DFT results

Al adatom on fcc Al(100), unreconstructed surface | RPBE + transition-state theory with r²SCAN vibrations (remark: the same calculation in r2SCAN missed its lab check) | log10 of the defect diffusivity in cm²/s at 300 °C -5.0 | log10 of the mass-transport surface diffusion coefficient multiplied by layer thickness (δD, cm³/s) at 100 °C -18.6 | log10 of the mass-transport surface diffusion coefficient multiplied by layer thickness (δD, cm³/s) at 300 °C -15.8 | log10 of the mass-transport surface diffusion coefficient multiplied by layer thickness (δD, cm³/s) at 400 °C -15.0